{"formula": "2D In2Se3 (monolayer, structure type α-In2Se3)", "case": "at +2% biaxial strain, in a form with sixfold metals and the middle anion moved towards a lower metal, on the polar form's lattice", "xc": "r2SCAN+rVV10", "remark": "not checked against measurements", "energy relative to the polar phase [meV per 5-atom cell]": 56.38}